DFT results

## 4H-SiC, defect pair of a substitutional vanadium impurity at the silicon site and a substitutional boron impurity at the silicon site, 4H, charge state -1, spin 1/2, hk configuration on the Si sublattice, near-C1 symmetry
PBEsol on HSE06 geometries results
combined contribution of all boron atoms to the net spin magnetisation: 0.02 electrons
combined contribution of all carbon atoms to the net spin magnetisation: -0.01 electrons
combined contribution of all silicon atoms to the net spin magnetisation: 0.09 electrons
combined contribution of all vanadium atoms to the net spin magnetisation: 0.90 electrons